Calculated properties

With r2SCAN meta-GGA, we obtain for rock-salt TaC (space group Fm-3m) a N(E) within ~0.2 eV of E<sub>F</sub> of 0.296 states/eV per atom and an average Fermi velocity of 10.17 10⁵ m/s.